Simulation summary

Formula & Case & Method & net spin within the atom's Voronoi cell [electrons] \\
\hline
4H-SiC & C-Mg pair (C$_\text{Si}$–Mg$_\text{Si}$), 4H polytype, charge -1, spin 1/2, on the quasi-cubic site of Si and the quasi-cubic site of Si, about C1 symmetry, nucleus: C with 4 Si at 1.88 to 1.90 Å, 2.91 Å from the atom with the most spin & r2SCAN on HSE06 geometries & 0.043 \\